Formula	Case	Theory	Largest harmonic vibrational wave number ν̃ [cm⁻¹]
aqueous [Fe(H2PO2)(H2O)5]²⁺	octahedral, sextet, ligand bound by 1 O; ligand, in any protonation state: hypophosphite	B3LYP-D4/C-PCM with no outer waters	3800
[Si(C$_2$H$_4$NO$_2$)$_2$(OH)$_4$]2− in water	octahedral, singlet, ligand bound by 2 amine N; ligand, in any protonation state: glycinate	B3LYP-D4/C-PCM with no outer waters	3839
aqueous C6H4O7⁴⁻	singlet; ligand, in any protonation state: citrate	B3LYP-D4/C-PCM with no outer waters	3124
aqueous [Cu(C$_2$H$_3$N$_3$)(H$_2$O)$_2$]⁺ ion	distorted T-shaped, singlet, ligand bound by 1 ring N, protonated at ring N; ligand, in any protonation state: 1,2,4-triazole	B3LYP-D4/C-PCM with no outer waters	3837
water-solvated [Zr(C$_2$O$_4$)$_2$(H$_2$O)$_4$] complex	square antiprismatic, singlet, ligand bound by 4 carboxyl O; ligand, in any protonation state: oxalate	B3LYP-D4/C-PCM with no outer waters	3815
[Hf(C$_4$H$_3$O$_6$)(OH)$_3$(H$_2$O)]2− in water	distorted octahedral, singlet, ligand bound by 1 alcohol O and 1 carboxyl O, protonated at alcohol O; ligand, in any protonation state: L-tartrate	B3LYP-D4/C-PCM with no outer waters	3842
[OsO$_4$(OH)]− in water	trigonal bipyramid, spin singlet	B3LYP-D4/C-PCM with no outer waters	3788
aqueous [Ru(C$_2$H$_4$NO$_2$)(H$_2$O)$_4$]⁺ ion	octahedral, singlet, ligand bound by 1 amine N and 1 carboxyl O; ligand, in any protonation state: glycinate	B3LYP-D4/C-PCM with no outer waters	3814
aqueous [Ru(NH$_3$)$_3$(OH)(H$_2$O)$_2$]⁺ ion	octahedral coordination, spin singlet	B3LYP-D4/C-PCM with no outer waters	3828
aqueous [RuI(H2O)5]²⁺	octahedral, doublet	B3LYP-D4/C-PCM with no outer waters	3787
aqueous [ZrF(OH)4(H2O)]⁻	distorted octahedral, singlet	B3LYP-D4/C-PCM with no outer waters	3844
[Sn(NH$_3$)$_4$]²⁺ complex in water	distorted seesaw, singlet	B3LYP-D4/C-PCM with no outer waters	3560
aqueous [CrO2F4]²⁻	octahedral, singlet	B3LYP-D4/C-PCM with no outer waters	984
water-solvated [RuOF$_4$(H$_2$O)] complex	geometry: octahedral, multiplicity: 3	B3LYP-D4/C-PCM with no outer waters	3786
[ZrCl$_6$]2− in water	octahedral coordination, spin singlet	B3LYP-D4/C-PCM with no outer waters	305
aqueous [MoO(H2O2)(O2)2(H2O)]	roughly pentagonal bipyramidal, singlet, ligand bound by 4 O and 1 OH, protonated at O and coordinated O; ligand, in any protonation state: peroxide	B3LYP-D4/C-PCM with no outer waters	3734
[Hf(H$_2$O)$_8$]⁴⁺ in aqueous solution	CN = 8, square antiprismatic, total spin 0	B3LYP-D4/C-PCM with no outer waters	3802
[Cu(C$_2$H$_2$N$_3$)$_2$]− in water	linear, singlet, ligand bound by 2 ring N; ligand, in any protonation state: 1,2,4-triazole	B3LYP-D4/C-PCM with no outer waters	3244
aqueous [TiF(OH)4]⁻	trigonal bipyramidal, singlet	B3LYP-D4/C-PCM with no outer waters	3807
water-solvated [Mn(C$_2$O$_4$)(H$_2$O)$_4$] complex	octahedral, sextet, ligand bound by 2 carboxyl O; ligand, in any protonation state: oxalate	B3LYP-D4/C-PCM with no outer waters	3834
water-solvated [Sn(C$_5$H$_7$O$_2$)(OH)$_3$(H$_2$O)] complex	distorted octahedral, singlet, ligand bound by 2 carbonyl O; ligand, in any protonation state: acetylacetonate	B3LYP-D4/C-PCM with no outer waters	3803
water-solvated [FeCl$_3$(H$_2$O)$_3$] complex	distorted octahedral, sextet	B3LYP-D4/C-PCM with no outer waters	3818
aqueous [Co(H2P2O7)(H2O)4]	octahedral, quartet, ligand bound by 2 phosphoryl O, protonated at phosphoryl O ×2; ligand, in any protonation state: pyrophosphate	B3LYP-D4/C-PCM with no outer waters	3827
water-solvated [Cu(HS)(H$_2$O)] complex	linear, singlet; ligand, in any protonation state: sulfide	B3LYP-D4/C-PCM with no outer waters	3805